Computed values

[WC] Hf3Ag2AuZn6 (Immm) (remark: doubtful: it includes the strain energy of another functional's geometry): ΔH_mix relative to HfAgZn₂ (Fm3̄m) and HfAuZn₂ (Fm3̄m) = -0.347 meV per atom